Simulation summary

Formula & Symmetry & Method & Cell volume per atom [Å³ per atom] \\
\hline
cubic RePb$_2$LiO$_6$ & Fm$\bar{3}$m & SevenNet-l3i5 (machine-learned potential) & 12.9 \\